Computed values

[HSE06+D3] monoclinic TlAu3O6 (thallium gold oxide) (C2/m), 2D form, 1 layer thick: theoretical lowest direct band-gap energy E_dir = 3.663 eV